{"formula": "rhombohedral Y3Ag3TeS8", "sg": "R-3m, #166", "xc": "r²SCAN", "per-axis rms displacement of Ag atoms from equilibrium at 298 K [Å]": 0.237, "per-axis rms displacement of Y atoms from equilibrium at 298 K [Å]": 0.116, "per-axis rms displacement of Te atoms from equilibrium at 298 K [Å]": 0.103, "per-axis rms displacement of S atoms from equilibrium at 298 K [Å]": 0.115}
{"formula": "monoclinic In2Al", "sg": "C2/c, #15", "xc": "r²SCAN", "E_hull [meV per atom]": 99}
{"formula": "monoclinic LiCm2OsO6", "sg": "P21/c, #14", "xc": "r²SCAN", "V_zz at the Os nucleus [×10²¹ V/m²]": 3.32, "η_Q(Os)": 0.47}
{"formula": "orthorhombic GeIrO4", "sg": "Cmmm, #65", "xc": "r²SCAN", "Ir quadrupolar coupling constant C_Q (absolute value) [MHz]": 394, "highest ν_NQR(Ir) [MHz]": 200}
{"formula": "tetragonal zircon BiVO4", "sg": "I41/amd", "case": "Mo on V's site", "xc": "DD-RSH-CAM", "remark": "further charges may be stable", "(+/0) defect level above the top of the valence band [eV]": 2.74, "(+/0) defect level below the bottom of the conduction band [eV]": 1.93}
{"formula": "beta-CdP2", "sg": "P43212", "xc": "r²SCAN with spin–orbit coupling", "intrinsic σ/τ along c at 900 K [×10¹⁸ per Ω m s]": 0.00042}
{"formula": "triclinic Mg2ScI6", "sg": "P-1, #2", "xc": "HSE", "calculated smallest valence-to-conduction band separation at the same k-point [eV]": 1.57}
{"formula": "rhombohedral Ca3Rh2Zn", "sg": "R-3c, #167", "xc": "r²SCAN", "fraction of daylight transmitted by a 10-nm-thick film [%]": 34}
{"formula": "rhombohedral Rb3Y3USe8", "sg": "R-3m, #166", "xc": "r²SCAN+rVV10", "total magnetic moment per atom [μB/atom]": 0.13}
{"formula": "Fm-3m ZrN(100) on top of Ia-3 In2O3(100)", "xc": "r²SCAN+rVV10", "interface dipole potential step ΔV [eV]": -2.92}
{"formula": "triclinic Cs2RbV3F12", "sg": "P-1, #2", "xc": "r²SCAN with spin–orbit coupling", "magnetic anisotropy energy density [MJ/m³]": 0.15, "magnetic anisotropy energy (MAE) [meV per magnetic atom]": 0.093, "magnetocrystalline anisotropy field μ₀H_A [T]": 1.6, "magnetic hardness parameter κ": 1.89, "upper bound on (BH)_max [kJ/m³]": 10}
{"formula": "Ti2PdPtZn4", "sg": "P-4m2", "xc": "r²SCAN", "V_zz at the Pt nucleus [×10²¹ V/m²]": -1.13}
{"formula": "amorphous Bi64Ba36 oxide", "xc": "r²SCAN", "remark": "a learned potential made the glass", "static relative permittivity": 18.652}
{"formula": "tetragonal MgMn2Au4Al", "sg": "P4/mmm, #123", "xc": "r²SCAN", "Au quadrupolar coupling constant C_Q (absolute value) [MHz]": 31.0, "highest ν_NQR(Au) [MHz]": 17.1}
{"formula": "monoclinic FeTa2S6", "sg": "Cm, #8", "case": "p-type transport", "xc": "HSE06 with spin–orbit coupling", "Seebeck coefficient α for a doping density of 1e+18/cm³ at 600 K [uV/K]": 709, "Seebeck coefficient α for a doping density of 1e+19/cm³ at 600 K [uV/K]": 511, "Seebeck coefficient α for a doping density of 1e+20/cm³ at 600 K [uV/K]": 313, "Seebeck coefficient α for a doping density of 1e+21/cm³ at 600 K [uV/K]": 132}
{"formula": "tetragonal Li2Nb2OsIrGa2", "sg": "P-4m2, #115", "xc": "r²SCAN", "Os quadrupolar coupling constant C_Q (absolute value) [MHz]": 102, "highest ν_NQR(Os) [MHz]": 50.9, "V_zz at the Ir nucleus [×10²¹ V/m²]": -3.61, "η_Q(Ir)": 0.00, "Ir quadrupolar coupling constant C_Q (absolute value) [MHz]": 71.2, "highest ν_NQR(Ir) [MHz]": 35.6}
{"formula": "monoclinic CsHg(CO3)2", "sg": "C2/c, #15", "xc": "r²SCAN", "occupied Cs 5p band center relative to the valence band maximum [eV]": -5.78, "occupied Hg 5d band center relative to the valence band maximum [eV]": -5.55, "occupied C 2p band center relative to the valence band maximum [eV]": -5.88}
{"formula": "ZrSnF6", "sg": "P2/c", "case": "S on F's site, site 4g at 0.24 0.31 0.42, in the growth that favours it most", "xc": "r²SCAN+rVV10 with HSE06 band edges", "remark": "further charges may be stable", "defect formation energy of the +2 charge state for E_F at the valence band edge [eV]": -0.72}
{"formula": "tetragonal Y5IrTe4", "sg": "I4/mmm, #139", "xc": "r²SCAN+rVV10", "V_zz at the Ir nucleus [×10²¹ V/m²]": 65.5, "η_Q(Ir)": 0.00, "Ir quadrupolar coupling constant C_Q (absolute value) [MHz]": 1292, "highest ν_NQR(Ir) [MHz]": 646}
{"formula": "La8CoNi2Ir", "sg": "P2/m", "xc": "r²SCAN", "V_zz at the Ir nucleus [×10²¹ V/m²]": 25.1, "η_Q(Ir)": 0.71, "Ir quadrupolar coupling constant C_Q (absolute value) [MHz]": 495, "highest ν_NQR(Ir) [MHz]": 267}
{"formula": "tetragonal MoFeCo6", "sg": "P4/mmm, #123", "xc": "r²SCAN with spin–orbit coupling", "orbital moment per Mo atom (M ∥ c) [Bohr magnetons]": 0.011, "orbital moment per Fe atom (M ∥ c) [Bohr magnetons]": 0.052, "Mo orbital magnetic moment (spin quantization axis along a) [Bohr magnetons]": 0.005, "Fe orbital magnetic moment (spin quantization axis along a) [Bohr magnetons]": 0.051}
{"formula": "Cs6PaO6", "sg": "R-3", "xc": "HSE", "largest absolute integrated magnetization in any O atomic sphere [Bohr magnetons]": 0.36}
{"formula": "monoclinic La8AuZn2", "sg": "C2/m, #12", "case": "197Au Mössbauer parameters", "xc": "r²SCAN", "quadrupole splitting (QS) at the Au site [mm/s]": -0.62, "V_zz at the Au nucleus [×10²¹ V/m²]": -5.84, "η_Q(Au)": 0.16}
{"formula": "PdSi3P2", "sg": "P1", "xc": "r²SCAN with spin–orbit coupling", "remark": "The undoped crystal's own electrons and holes change the coefficient by 10 μV/K or more up to 10¹⁸ per cm³ at 300 K, up to 10¹⁹ at 600 K and up to 10²⁰ at 900 K, and the second set's often at heavier doping and lower temperature too. Those values, of which some even have their sign reversed, hang on the gap, and on giving electrons and holes the same relaxation time. r2SCAN usually makes a gap too narrow. HSE06 gives these bands a gap of 0.35 eV", "thermopower S (undoped, T = 300 K) [uV/K]": -29}